{"formula": "BaPbRuGe2", "sg": "I4mm", "xc": "vdW-DF2", "ΔHf [eV/atom]": -0.25}
{"formula": "TaMoRu3Co3", "sg": "P-4m2", "xc": "r²SCAN", "ΔHf [eV/atom]": -0.02}
{"formula": "BaNa2HfSe4", "sg": "I-42m", "xc": "PET-OMAD-S (machine-learned potential)", "ΔHf [eV/atom]": -1.36}
{"formula": "Ta4CoW5", "sg": "P4/mmm", "xc": "r²SCAN", "ΔHf [eV/atom]": 0.00}
{"formula": "Ni8Al", "sg": "I4/mmm", "xc": "SCAN+rVV10", "remark": "doubtful: it includes the strain energy of another functional's geometry", "ΔHf [eV/atom]": -0.19}
{"formula": "HfZr2Se6", "sg": "P-31m", "case": "P-31m order with 33% unlike pairs", "xc": "LDA", "remark": "doubtful: it includes the strain energy of another functional's geometry", "ΔHf [eV/atom]": -1.39}
{"formula": "In3Ga4SbAs6", "sg": "Cm", "xc": "r²SCAN", "ΔHf [eV/atom]": -0.37}
{"formula": "HfNb3C2P2", "sg": "P3m1", "xc": "vdW-DF3-opt1", "ΔHf [eV/atom]": -0.98}
{"formula": "Ru4PtNi", "sg": "P3m1", "xc": "r²SCAN+rVV10", "ΔHf [eV/atom]": 0.09}
{"formula": "CaMg5AlGa", "sg": "C2/c", "xc": "LDA", "ΔHf [eV/atom]": -0.12}
{"formula": "RuAs4", "sg": "C2221", "xc": "r²SCAN+D3(BJ)", "ΔHf [eV/atom]": -0.26}
{"formula": "Ta2TiGe3C6", "sg": "P3m1", "xc": "PET-MAD-S 1.6 (machine-learned potential)", "ΔHf [eV/atom]": 0.14}
{"formula": "Zr3In2S6", "sg": "C2/m", "xc": "r²SCAN", "ΔHf [eV/atom]": -1.44}
{"formula": "WSn4C5", "sg": "P3m1", "xc": "r²SCAN", "ΔHf [eV/atom]": 0.78}
{"formula": "LiCe2RuO6", "sg": "C2/m", "xc": "SevenNet-l3i5 (machine-learned potential)", "ΔHf [eV/atom]": -2.45}
{"formula": "C6H7NSe3", "sg": "P21/m", "xc": "r²SCAN", "remark": "doubtful: it includes the strain energy of another functional's geometry", "ΔHf [eV/atom]": 0.07}
{"formula": "Ta3ZnN", "sg": "Cmcm", "xc": "TM", "remark": "doubtful: it includes the strain energy of another functional's geometry", "ΔHf [eV/atom]": -0.59}
{"formula": "CaMgW4O10", "sg": "Amm2", "xc": "r²SCAN", "ΔHf [eV/atom]": -2.08}
{"formula": "Pd2NiSn", "sg": "P4/mmm", "xc": "HSE06", "ΔHf [eV/atom]": -0.47}
{"formula": "WRuCu", "sg": "I4mm", "xc": "r²SCAN+rVV10", "ΔHf [eV/atom]": 0.19}
{"formula": "Ga5N2P2As", "sg": "Imm2", "xc": "WC", "remark": "doubtful: it includes the strain energy of another functional's geometry", "ΔHf [eV/atom]": -0.33}
{"formula": "Ta5Ni", "sg": "P4/mmm", "xc": "SCAN", "remark": "doubtful: it includes the strain energy of another functional's geometry", "ΔHf [eV/atom]": -0.01}
{"formula": "HfFe4Ag", "sg": "F-43m", "xc": "LDA", "ΔHf [eV/atom]": -0.14}
{"formula": "caesium hexachloroniobate(V) (CsNbCl6)", "sg": "R-3m", "xc": "PET-MAD-S 1.6 (machine-learned potential)", "ΔHf [eV/atom]": -1.76}
{"formula": "LuSc2ZnN", "sg": "P4/mmm", "xc": "PBEsol", "ΔHf [eV/atom]": -0.99}
{"formula": "RbNaCdTe2", "sg": "Cm", "xc": "MACE-MPA-0 (machine-learned potential)", "ΔHf [eV/atom]": -0.82}
{"formula": "Ca2In", "sg": "Cmc21", "xc": "MACE-MPA-0 (machine-learned potential)", "remark": "doubtful: it relaxed to a cell whose proportions differ from the given one's by over 8%", "ΔHf [eV/atom]": -0.27}
{"formula": "C18H4Cl4Sb4S4", "sg": "P-1", "xc": "LDA", "remark": "doubtful: it includes the strain energy of another functional's geometry", "ΔHf [eV/atom]": 0.26}
{"formula": "W4NbMo5", "sg": "P4/mmm", "xc": "HSE06", "remark": "doubtful: it includes the strain energy of another functional's geometry", "ΔHf [eV/atom]": -0.06}
{"formula": "RbTaP2O8", "sg": "C2/m", "xc": "AM05", "ΔHf [eV/atom]": -2.46}
{"formula": "In3AlN3As", "sg": "Pm", "xc": "r²SCAN+rVV10", "remark": "doubtful: it includes the strain energy of another functional's geometry", "ΔHf [eV/atom]": -0.37}
{"formula": "YAgO2", "sg": "P63/mmc", "xc": "r²SCAN", "ΔHf [eV/atom]": -2.54}